DFT results

formula & symmetry & functional & density [g/cc] & average nearest-neighbor distance ⟨dNN⟩ [angstrom] & a-axis lattice constant [angstrom] & cell length b [angstrom] & unit-cell edge length c [angstrom] & ∠(a, c) of the conventional cell [deg] \\
\hline
MgZn2S3 & Cc & LDA & 3.528 & 2.317 & 6.612 & 11.49 & 6.599 & 109.3 \\